Computed values

Cu3Au-type Ni$_{3}$Mn by GGA-PBEsol => frequency of the lowest Γ-point optical mode (negative values denote imaginary frequencies) 221.1 1/cm
LaAlS$_{3}$ in I-4m2 by GGA-PBEsol => frequency of the lowest Γ-point optical mode (negative values denote imaginary frequencies) 26.91 1/cm
In$_{2}$GaAlSe$_{6}$ in P-6m2 by GGA-PBE => frequency of the lowest Γ-point optical mode (negative values denote imaginary frequencies) -109.4 1/cm
YAuCu4 in F-43m by SevenNet-l3i5 (machine-learned potential) => frequency of the lowest Γ-point optical mode (negative values denote imaginary frequencies) 72.05 1/cm
ordered Zr$_{0.5}$Ti$_{0.5}$O$_{2}$ in Cmmm, ε_[001] = +0.75%, uniaxial by PET-MAD-S 1.6+D3(BJ) (machine-learned potential) => frequency of the lowest Γ-point optical mode (negative values denote imaginary frequencies) -204.1 1/cm
InSbSTe$_{2}$ in R3m by PET-OMat-S (machine-learned potential) => frequency of the lowest Γ-point optical mode (negative values denote imaginary frequencies) 24.59 1/cm
SnO$_{2}$ in P6$_{2}$22 by rigid-ion Morse (force field) => frequency of the lowest Γ-point optical mode (negative values denote imaginary frequencies) 23.54 1/cm
tetragonal PbTiO$_{3}$ in P4mm by GGA-PBEsol => frequency of the lowest Γ-point optical mode (negative values denote imaginary frequencies) 89.34 1/cm, average electronic part of the relative permittivity 7.188; vs measured: electronic permittivity 7 (300 K)
ordered Ge$_{0.625}$Si$_{0.375}$ in P3m1, ε_[0001] = -2.4%, uniaxial by GFN1-xTB (tight binding) => frequency of the lowest Γ-point optical mode (negative values denote imaginary frequencies) 43.23 1/cm
dhcp Co by GGA-PBE => frequency of the lowest Γ-point optical mode (negative values denote imaginary frequencies) 109.2 1/cm
HfRe$_{2}$ in P6$_{3}$/mmc, biaxially strained by +0.75% in the (0001) plane by r²SCAN => frequency of the lowest Γ-point optical mode (negative values denote imaginary frequencies) 71.40 1/cm
AlB2-type ThAl$_{2}$, ε_[0001] = +2.4%, uniaxial by r²SCAN => frequency of the lowest Γ-point optical mode (negative values denote imaginary frequencies) 134.5 1/cm